According to spin-polarized r2SCAN+rVV10 on geometries relaxed without spin, a TaN(111)/t-Hf0.5Zr0.5O2(100)/TaN(111) capacitor (P42/nmc film, Ta-terminated electrodes) under short-circuit boundary conditions (8 cation planes thick, ordered alloy, clamped to the polar phase's lattice, pseudocubic indices, fourfold axis in the plane along the polar phase's long axis, rock-salt TaN strained to fit the film, abrupt single-domain model) (remark: not checked against measurements; some inner layers became distorted; an electrode reconstructed; an electrode reconstructed in the reference capacitor) has a relative energy (same capacitor with a polar film = 0) of 15 meV per formula unit.

At the PBEsol on r2SCAN+rVV10 geometries level, the Ir(110)/P21/c-Hf0.5Zr0.5O2(001)/Ir(110) heterostructure in short circuit (8 cation planes thick, ordered alloy, clamped to the polar phase's lattice, twofold axis a along the polar phase's long axis, fcc Ir strained to fit the film, abrupt single-domain model) (remark: not checked against measurements) shows a relative energy (same capacitor with a polar film = 0) of -33 meV per formula unit and a combined interface and field term in the energy relative to the polar-film capacitor of 0.16 J/m^2.